DFT results

r²SCAN+rVV10 gives MgCl2(0001)/CdZnTe2(112) [zincblende (110)] an interface separation energy of 0.139 J/m2, a shortest film–substrate distance of 3.67 Å and an interface dipole of -0.0547 eV.

r²SCAN+rVV10 predicts that Li2ZrF6(10-10)/rhombohedral Al2O3(01-12) has an interface separation energy of 1.44 J/m2, a shortest film–substrate distance of 1.93 Å and an interface dipole of -1.52 eV.

r²SCAN+rVV10 predicts that Fm-3m CaF2(110) on P21/c LaTaO4(100) has an interface separation energy of 1.73 J/m2, a shortest film–substrate distance of 2.29 Å and an interface dipole of -0.754 eV.

r²SCAN+rVV10 predicts that ZrNi3(10-10)/Sr3SnO(110) has an interface separation energy of 1.41 J/m2, a shortest film–substrate distance of 2.84 Å and a contact potential difference Φ(ZrNi3) − Φ(Sr3SnO) of 2.05 eV.